Computed values

r2SCAN+rVV10 run on CsRbPd₂F₆ in I422, No. 97, without spin polarization finished: mean atomic volume = 16.1 Å³ per atom
r2SCAN+U run on Y3Fe2O3(BO3)3 in R3 finished: mean atomic volume = 11.7 Å³ per atom